aminated monoclinic HfO2(001), with 3.8 bridging NH2 and 3.8 bridging OH per nm², then modified (added HCl: 5.7 per nm²), recoil ejection of NH4 from the surface, kick to the intact NH<sub>4</sub> along the outward normal, no covalent anchoring, N sitting 0.54 Å lower than the highest atom, cell area 1.06 nm², 0 K; r2SCAN molecular dynamics (remark: not checked against measurements; may be off, as the trajectory didn't conserve energy well); kinetic energy left in the outward centre-of-mass motion of NH<sub>3</sub>(ClH) once free of the surface, estimated for a recoil of 1.122 eV: 0.03 eV
hydroxylated α-Al2O3(0001), with 15.3 bridging OH per nm², band of the Al-O stretch of OH bonded to two Al and Mo (mixed with the Al-O stretch of O bonded to two Al and Mo; one mode per cell) at the reacting site after the step O-H* + O-MoF5* → (O)2MoF4* + HF (earlier: MoF6 binds at O-H and loses F as HF), 1.4 nm² cell; rev-vdW-DF2 (remark: not checked against measurements; the product may have lower forms; less sure, as it couples to atoms that were held); IR intensity per cell with the field normal to the surface: 14 km/mol
β-Si3N4(0001) with 6.0 NH2 and 6.0 NH per nm², band of the symmetric N-H stretch of hydrogen-bonded NH2 bonded to Hf and Si (one mode per cell) at the reacting site after the step N-H* + HfI4 → N-HfI3* + HI, 1.5 nm² cell; r2SCAN+rVV10 (remark: such values missed their lab check in r2SCAN+rVV10; the product may have lower forms; rough for a hydrogen-bonded group); Morse estimate of the anharmonic vibrational wave number: 3229 cm-1
clean (-111)-oriented monoclinic ZrO<sub>2</sub> surface, C atom (in C12H29N3Ta; bonded to N and 3 C) of reacted Ta(NtBu)(NEt2)3 (split into C12H29N3Ta (on O and Zr) and C4H10N (on Zr)), adsorbed at an areal density of 0.56/nm²; r2SCAN+rVV10 (remark: other products may be lower); C-N bond distance: 1.46 Å; C–C bond length: 1.53 Å; height above the topmost non-hydrogen atom of the adsorbate-free surface: 2.4 Å
GaAs (110) (bare starting surface, added chlorine coverage 5.9 nm⁻²), recoil ejection of GaCl from the surface, GaCl kicked collectively along the outward normal, 2 Ga–As + 1 Ga–Cl bonds to the surface, Ga depth 1.95 Å below the top atom, cell area 1.35 nm², 0 K; r2SCAN molecular dynamics (remark: not checked against measurements; may be off, as the trajectory didn't conserve energy well; the threshold for a recoil of one of its atoms alone could be quite different); threshold recoil energy E<sub>th</sub>: 4.09 eV; threshold recoil energy normalized to the frozen-atom removal energy: 1.27
GaN(10-10) slab with a single H adsorbed on every top-layer N and a single NH<sub>2</sub> on every top-layer Ga, band of the symmetric N-H stretch of weakly hydrogen-bonded NH2 bonded to Ga and Hf (one mode per cell) at the reacting site after the step N-H* + HfCl4 → N-HfCl3* + HCl, supercell cross-section 1.0 nm²; r2SCAN+rVV10 (remark: the product may have lower forms); mean length of the bonds involved in the stretch: 1.021 Å; longitudinal interatomic force constant (Cartesian IFC) of the bond: 39.1 eV/Å²; hydrogen-bonded H···N separation: 2.54 Å
α-cristobalite SiO2(101) with 4.9 single silanols per nm², etch step (*O)3Si(OH) + HF(g) + NH3(g) → (*O)2SiF(OH) + *OH + NH3(g) (HF breaking the Si-O back bond, with NH3 as the proton's relay), 1.63 nm² cell; ωB97M-V//r2SCAN+rVV10 with a CCSD(T) cluster correction (remark: not checked against measurements; a proton is already shared or passed in the adsorbed state; other bonds change too); combined adsorption energy of the two reactant molecules before reaction (negative = exothermic): -1.47 eV
O-covered Pt(111) (0.25 ML, fcc sites, 2×2), C atom (in C9H15Pt; bonded to 3 H and Pt; 4.4 Å above the adsorbate-free surface's top heavy atom; one of 2 alike) of the adsorbed product of the step Pt(MeCp)Me3 → C9H15Pt* + H* (Pt(MeCp)Me3 dissociates at a C-H bond of the ring's methyl), adsorbed at an areal density of 0.94/nm²; r2SCAN ΔSCF on r2SCAN+rVV10 geometries (remark: its lab check passed, but had no case like this; the program warned about the relaxation's electronic state; the product may have lower forms; a charge-transfer final state, so the main line may lie higher); C 1s core-level binding energy relative to E<sub>F</sub> (calibrated against one experimental peak): 283.66 eV
diamond cubic Si [Fd-3m], Zn on Si's site next to interstitial F, in its lowest form at each charge; hybrid DFT (HSE06) (remark: the spin is unsure); CTL (+1/0) referenced to the valence band edge, cell volume changed hydrostatically by -1.5%: 0.054 eV; CTL (+1/0) referenced to the valence band edge, cell volume changed hydrostatically by +1.5%: 0.070 eV; (+1/0) charge transition level above the VBM at +1% strain under uniaxial stress along [110], most favorable defect orientation: 0.021 eV
the reaction TiCpCl3* → TiCpCl2* + Cl* on Si-terminated C54-TiSi2(111) precovered with 8.8 Si per nm², 1.36 nm² cell; harmonic transition-state theory on RPBE//rev-vdW-DF2 (remark: may be too fast, as any rise to the separated fragments isn't counted); log10 of the fraction of gas-phase collisions with the surface that lead to reaction at 300 °C: -14.8
free-standing Hf<sub>0.5</sub>Zr<sub>0.5</sub>O<sub>2</sub> slab (parent phase: antipolar orthorhombic Pbca, orientation: (001), cation layers: 6), indexing cell 10.0 × 5.2 × 5.1 Å, alternate-plane Hf/Zr order, substitution per face: 2 × (2 F for one O) per 53 Å²; r2SCAN+rVV10 (remark: not checked against measurements); surface energy per unit area (mean of both faces, relative to the crystal and free HF and H2O at 0 K): 0.2 J m-2; energy with respect to the bulk monoclinic (P21/c) phase and isolated HF and H<sub>2</sub>O molecules at 0 K: 64.8 meV per cation; energy of the parent bulk crystal relative to the bulk monoclinic (P21/c) phase: 22.0 meV per cation; abs. face-to-face vacuum-level offset: 0.01 eV
AlN, strontium-for-aluminum substitution, charge 0, spin 1/2, about Cs symmetry, nucleus: Al with 4 N at 1.87 to 1.90 Å, 3.19 Å from the atom with the most spin; r2SCAN on HSE06 geometries; ²⁷Al C<sub>Q</sub>: 2.13 MHz; Voronoi atomic spin population ρ: -0.001 electrons